Compound & Symmetry & Case & Functional & Remark & Result \\
\hline
wurtzite AlN & P63mc & P on N's site, charge +4, atom: Al with 4 N at 1.83 to 2.01 Å, 2 Al at 2.55 to 2.56 Å and 1 P at 2.57 Å, 2.6 Å from the defect & r2SCAN ΔSCF & such values missed their lab check, which had only other elements; metastable, as the same atoms form a lower defect & ΔEB(Al 2p) due to final-state effects (vs. the pristine host) -0.05 eV \\
Co(CH2CHCH2)(CO)2(a) → Co(CO)2(a) + CH2CHCH2(a), CoAl(110), Al/Co termination & - & - & harmonic transition-state theory on rev-vdW-DF2 & this method missed its lab check on barriers; a ligand is bound by another atom than usual; no saddle was found on the path & lg(k_rev/s⁻¹) at 300 °C, site-normalised, unit coverages 5.1 \\
luzonite Ga0.75Al0.25As & - & hafnium incorporated on the gallium sublattice, an ordered alloy, with the pure elements as reservoirs & HSE06 & a hybrid suits this metal reservoir poorly; not checked against measurements & formation energy ΔEf with the Fermi level at the center of the bandgap 0.71 eV; defect charge state q (EF at midgap) 1 e; E_f(q = +1, EF = E_VBM) -0.12 eV; E_f(q = 0, EF = E_VBM) 1.23 eV \\
4H-SiC & P63mc & Ga on Si's site next to Ga on Si's site, 4H polytype, charge -1, spin 1/2, on the hexagonal site of Si and the hexagonal site of Si, about Cs symmetry, nucleus: C with 4 Si at 1.88 to 1.89 Å, 6.15 Å from the atom with the most spin, mean of 2 alike & r2SCAN on HSE06 geometries & - & spin-up minus spin-down electron count in the atom's Voronoi cell 0.024 electrons \\
α-Al2O3 & R-3c & Pt on Al's site, charge -2, spin 1/2, about C1 symmetry, nucleus: O with 3 Al at 1.78 to 1.88 Å, 2.54 Å from the atom with the most spin & r2SCAN on HSE06 geometries & this charge is never the stable one; in a test radical the isotropic part was over 25% off the all-electron value & isotropic hyperfine interaction with the oxygen-17 nucleus -33.3 MHz; ¹⁷O anisotropic HFCC A_aniso (A∥ = A_iso + 2A_aniso) -7.95 MHz \\
V2N & P-31m & B_i diffusion, at the highest saddle for diffusion within the (001) plane, B next to 6 V & r²SCAN & - & d_min(B-V) 1.86 Å; distance between the B atom and the closest V site of the perfect lattice 1.36 Å; B hop length 2.82 Å \\
(2×1)-reconstructed Si0.5Ge0.5(100) surface with each dimer atom terminated by one hydrogen atom & - & etch step (*Si)SiH3 + *Ge-H → *Si-*Ge + SiH4(g) (SiH4 leaving, with a neighbour's H; once the site has reacted with 2 H2), at the Si that starts bonded to H at 1.48, H at 1.49, H at 1.49 and Si at 2.35 Å, whose 2.35 Å bond breaks, 1.22 nm² cell & r2SCAN+rVV10 & this method missed its lab check on barriers; a lower path may exist; may include the relief of strain in an etched pit; one random arrangement of the alloy & E(TS) − E(adsorbed products) 0.31 eV \\
amorphous In-Ga oxide (In:Ga = 1:1) & - & In atom (bonded to 5 O; 3.69 Å from the defect) at an O vacancy (charge 0; the missing O was bonded to 2 In and 1 Ga; nearest metals Ga at 1.6 Å, In at 2.0 Å, In at 2.3 Å, In at 3.6 Å and In at 3.7 Å) & r²SCAN & not checked against measurements; a learned potential made the glass; with the core hole its sign may differ & In 1s binding energy shift in the initial-state approximation, relative to the In mean in the pristine film -0.01 eV; initial-state In 1s core-level binding energy shift relative to the same atom in the defect-free structure 0.03 eV \\
a-Si3N4 with coverages of 4.3 nm⁻² for F and 4.3 nm⁻² for NH & - & etch step (*N)2SiF2 + F2(g) → (*N)SiF3 + *NF (F2 breaking the Si-N back bond; once the site has reacted with 1 HF), at the Si that starts bonded to F at 1.58, F at 1.58, N at 1.72 and N at 1.74 Å, whose 1.74 Å bond breaks, 1.16 nm² cell & r2SCAN+rVV10 & its edge-sharing tetrahedra may be unusually reactive; one patch of a glass that a learned potential made; one site of one small amorphous model; the surface is metastable, as it has a lower form & vacuum-referenced energy of the slab's highest occupied state after reaction and desorption of any volatile product -6.54 eV; lowest unoccupied eigenvalue of the reacted slab, referenced to the vacuum level, with no gas-phase products present -2.85 eV; outward surface dipole change per cell from before to after the step, with any gas-phase product removed -0.17 e Å \\
hexagonal La2O3 & P-3m1 & cobalt incorporated on the lanthanum sublattice, net spin 5 μB at charge +1 and 4 μB at charge 0 & HISS & such values missed their lab check & vertical transition energy for radiative electron capture, initial charge state +1 3.66 eV \\
amorphous indium gallium oxide with an atomic In:Ga ratio of 2:1 & - & In atom (bonded to 6 O at 2.13 to 2.48 Å), defect-free, quenched sample 6 & r2SCAN with semicore states & such values missed their lab check, which had only other elements; a learned potential made the glass & ¹¹⁵In nuclear quadrupole coupling constant (C_Q) 266 MHz \\
clean Si(001)-(2×1) surface & - & band of the symmetric Si-H stretch of SiH2 bonded to Cl and Ge (one mode per cell) at the reacting site after the step SiH3Cl(g) → SiH2Cl* + H* (at neighbouring atoms of two dimers in one row (bare Si and bare Ge)), 2.4 nm² cell & r2SCAN+rVV10 & not checked against measurements; the product may have lower forms & integrated IR absorption intensity per cell, polarised along the surface normal 15 km/mol \\
α-cristobalite SiO2(101) with a single-silanol density of 4.9 nm⁻² & - & reaction O-Ga(NMe2)2* + H2O → O-Ga(NMe2)(OH)* + HNMe2 (co-reactant's ligand exchange; following O-H* + Ga(NMe2)3 → O-Ga(NMe2)2* + HNMe2; the grafted Ga is bonded to one O and one OH of the surface), 1.63 nm² cell & transition-state theory on r2SCAN+rVV10 & this method missed its lab check on barriers; a barrierless path may exist; the products lie above the transition state & common logarithm of the rate coefficient in s⁻¹ for reaction from the adsorbed state at T = 100 °C 10.2; common logarithm of the rate coefficient in s⁻¹ for reaction from the adsorbed state at T = 200 °C 10.7; common logarithm of the rate coefficient in s⁻¹ for reaction from the adsorbed state at T = 300 °C 11.1; common logarithm of the rate coefficient in s⁻¹ for reaction from the adsorbed state at T = 400 °C 11.3 \\
C-type Y2O3 & - & zirconium incorporated on the yttrium sublattice, on the Y site with 6 O neighbours at a mean 2.28 Å, net spin 1 μB at charge 0 and 0 μB at charge -1, in a metastable form at charge 0 & HISS + one-dimensional multiphonon theory with HSE06 coupling & such values missed their lab check badly, and real capture can be far faster & direct MPE electron capture cross section at 300 K (initial charge 0) 1.2e-15 cm² \\
the reaction HCOOH* → CHOH* + O* on Ru(0001) precovered with 9.8 O per nm² & - & 1.02 nm² cell & r2SCAN+rVV10//rev-vdW-DF2 & the same calculation in rev-vdW-DF2 missed its lab check on clean surfaces' barriers; the barrier may be too high, as the path starts above the reactants' lowest state & intrinsic activation energy of the surface step, from the adsorbed reactant 1.52 eV; reverse activation barrier from the separately adsorbed products 0.85 eV; saddle-point energy with respect to the gaseous reactant 0.32 eV; ΔETS relative to the clean surface (gas-phase reference for both) 0.78 eV \\
diamond-cubic Ge & Fd-3m & Bi on Ge's site next to P on Ge's site, at the measured lattice, charge 0, C3v symmetry & RPBE & - & average distance between the defect P and its 3 neighbouring Ge atoms in a supercell of 64 lattice sites sampled at a single k-point 2.374 Å \\
Zr & P6_3/mmc & bound vacancy–carbon pair, C next to 6 Zr & r²SCAN & - & partial charge on carbon from Bader analysis -2.25 e; C Bader volume 14.4 Å3 \\
an extra Ir atom in organosilicate glass (SiCOH) with one methyl group to three Si & - & charge 0, mean over cells & r²SCAN & the glass is a bond-switching model & Bader atomic charge of Ir at the migration starting point -0.27 e; N↑ − N↓ in the initial state of migration 1 Bohr magnetons; distance from Ir to its nearest atom at the start of migration 1.70 Å; strain energy of the glass in the initial state of migration 6.99 eV \\
o-HfO2 & Pca2_1 & scandium incorporated on the hafnium sublattice neighboring nitrogen incorporated on the oxygen sublattice, in its lowest form at each charge & r²SCAN & its two charges lie on unlike sites or axes; not checked against measurements & (2+/+) charge transition level above the VBM 1.00 eV; dε(+2/+1)/dP, referenced to the VBM 4 meV/GPa; d[EC − ε(+2/+1)]/dP 7 meV/GPa \\
gaseous BCl(AsH3) & - & name: (arsine)chloroboron & binary-encounter-Bethe (BEB) theory on G0W0 levels//ωB97X-D3(BJ) & this method missed its lab check & maximum total electron-impact ionization cross section 11.0 Å² \\
amorphous GeSe2 & - & one CO2 molecule, at one cell's lowest site, centred 3.47 Å from the nearest atom of the undisturbed glass, closest contact O to Se 3.31 Å, at rest & r2SCAN+rVV10 & a learned potential made the glass & highest harmonic vibrational wavenumber of the guest in the rigid glass 2400 cm-1; 2nd highest harmonic normal-mode frequency of the gas species with the glass network fixed 1350 cm-1; 3rd largest harmonic wavenumber of the guest species with the host immobilized 630 cm-1; harmonic wavenumber ν̃ of the 4th highest guest mode in a rigid glass matrix 620 cm-1; harmonic wavenumber ν̃ of the 5th highest guest mode in a rigid glass matrix 90 cm-1; harmonic wavenumber ν̃ of the 6th highest guest mode in a rigid glass matrix 70 cm-1 \\
Pb adatom on Ni(111) & - & - & RPBE & the same calculation in r2SCAN+rVV10 missed its lab check on metal adatoms & Ead, free-atom reference (negative for exothermic adsorption) -3.418 eV \\
reaction CoCl2* + Si* → CoCl* + SiCl* on Co/Si-terminated CoSi(100) precovered with 13.7 Si per nm² & - & 1.17 nm² cell & r2SCAN+rVV10//rev-vdW-DF2 & this method puts whole depositions too far uphill; it may split as it lands; the surface itself rearranges; the layer rearranges into a higher form than its reference, and a lower one may exist; the slab's lower magnetic state isn't used & reaction energy for separately adsorbed reactants and products -1.00 eV \\
free-standing (-111) slab of monoclinic (P21/c) Hf0.5Zr0.5O2 with 6 cation layers & - & Hf and Zr in alternate planes, with 2 H2O taken up on each face per 44 Å² cell & r2SCAN+rVV10 & not checked against measurements & surface stress component parallel to the 6.73 Å lattice vector (positive = tensile) 1.82 N/m; surface stress perpendicular to the 6.73 Å cell edge (tensile positive) 2.14 N/m; magnitude of the surface shear stress along the 6.73 Å cell edge 0.64 N/m \\
gaseous InC6H16NO in the saturated vapor over solid In2(dmae)2(Me)4 & - & molecular crystal, space group Pna21 & rev-vdW-DF2 & this method missed its lab check on differences between like compounds; melting and decomposition are ignored; this method overstates metal-organics' vapor pressures, on average over tenfold; this functional's sublimation energies depend on the pseudopotentials & mole fraction in the saturated vapor at a total pressure of 1 Torr 0.0013 \\
Cu(111) (clean surface) & - & surface Cu atom (bonded to H and 9 Cu; level with the adsorbate-free surface's top heavy atom; one of 2 alike) beside the adsorbed product of the step OH* → O* + H* (earlier: OH is adsorbed alone), coverage 1.14 per nm² & RPBE ΔSCF on r2SCAN+rVV10 geometries & the product may have lower forms & binding energy of the Cu 2p3/2 photoemission line (zero at the Fermi level, calibrated using one measured line) 932.73 eV; Cu 2p3/2 binding energy shift relative to the substrate peak -0.08 eV \\
gas-phase dissociative ionization e⁻ + Mo(MeCp)(CO) → Mo(CO)⁺ + MeCp + 2 e⁻ & - & - & CCSD(T)//ωB97X-D3(BJ) & not checked against measurements; a large triples correction; a ground state's spin is unsure & thermodynamic threshold energy at 0 K 10.61 eV \\
slab of Pca2_1 Hf0.5Zr0.5O2(001) in contact on both sides with the Si face of short-circuited MoSi2(001) electrodes & - & 8 cation planes thick, ordered alloy, tetragonal MoSi2 strained to fit the film, abrupt single-domain model, polarization counted from cubic fluorite & TASK on r2SCAN+rVV10 geometries & the same calculation in r2SCAN+rVV10 missed its lab check; includes any change in the interface's bonding & n-type SBH difference between polarization states (away from minus toward the electrode) -1.07 eV \\
the reaction CH3CNCH* → CH2CNCH* + H* on Co/Si-terminated CoSi2(110) & - & - & r2SCAN+rVV10//rev-vdW-DF2 & not checked against measurements & reaction energy for separately adsorbed reactants and products 0.24 eV \\
interstitial H in amorphous In-Ga-Sn-Zn oxide (In:Ga:Sn:Zn = 2:1:1:2) & - & 145-atom sample no. 3 & DD-PBE0 + transition-state theory with r2SCAN prefactors & a learned potential made the glass; the activation energy is too high, to judge by measurements on In-Ga-Zn oxides & Arrhenius Ea of defect diffusivity D, charge +1, 100–400 °C 0.98 eV; log10 of the diffusion pre-exponential factor D0 in cm²/s, charge state +1, 100 to 400 °C -1.6 \\
SF6 adsorbed on bare Al(111) & - & coverage 0.91 per nm², intact & r2SCAN+rVV10 & this method missed its lab check; at best metastable, as a reacted form is lower in r2SCAN+rVV10 & E_slab+ads − E_slab − E_ads,free -0.20 eV \\
Ta & Im-3m & Rh migration by the interstitial mechanism & RPBE on r2SCAN geometries & the same calculation in r2SCAN missed its lab check & energy of the highest transition state relative to the substitutional impurity 4.02 eV \\